First-principles data

Ti₂W₄Al₃C₃ in C2/c was studied in r²SCAN, where its volume equals 13.2 Å³/atom.
Co₅Ge₃ in Cmcm was studied in r²SCAN, where its volume equals 12.3 Å³/atom.
Within r2SCAN+U+rVV10, NaAg₂CrBr₆ in R3 is found to have a volume of 26.0 Å³/atom.
Rb₂VCl₄ in I4/mmm was studied in r2SCAN+U+rVV10, where its volume equals 28.0 Å³/atom.